First-principles data

Calculations on a surface Cu atom (bonded to 9 Cu, and to Mo of the adsorbate; 0.2 Å below the adsorbate-free surface's top heavy atom) beside intact adsorbed MoO2Cl2 on clean Cu(111) (at a coverage of 1.14/nm²) with r²SCAN on r²SCAN+rVV10 geometries (remark: partly dissociated, with a bond stretched by over 18%; at best metastable, as a reacted form is lower) yield a net Bader charge of the copper atom in the ground state of -0.18 e and a Bader charge on Cu in the core-hole state, including the charge of the hole of 0.31 e.